Within HISS, the B-Se pair (B_Si–Se_Si) in diamond cubic silicon (μ_tot(q = +1) = 0 μB, μ_tot(q = 0) = 1 μB) (remark: such barriers missed their lab check, and real ones can be far lower) is found to have a Marcus capture barrier (electron capture at charge +1) of 0.38 eV.
The Ga self-interstitial (Ga_i) in cubic gallium phosphide (μ_tot(q = 0) = 1 μB, μ_tot(q = -1) = 0 μB) was studied in DD-r2SCAN (remark: one charge is never the lowest (negative U); the carrier changes its orbital on the way; such barriers missed their lab check, and real ones can be far lower), where its Marcus capture barrier (electron capture at charge 0) equals 0.15 eV and its Marcus capture barrier (hole capture at charge -1) equals 1.81 eV.
P on Si's site next to a vacancy of Si in 4H-SiC [P63mc] (on the hexagonal site of Si and the quasi-cubic site of Si, net spin 2 μB at charge -1 and 1 μB at charge -2) was studied in HSE06 (remark: the carrier changes its orbital on the way; such barriers missed their lab check, and real ones can be far lower), where its Marcus capture barrier (electron capture at charge -1) equals 0.19 eV.
Within HSE06, an interstitial N atom (N_i) in cubic indium(III) oxide (μ_tot(q = +3) = 0 μB, μ_tot(q = +2) = 1 μB) (remark: the host also self-traps holes; from an extrapolated curve; such barriers missed their lab check, and real ones can be far lower) is found to have a Marcus capture barrier (hole capture at charge +2) of 0.04 eV.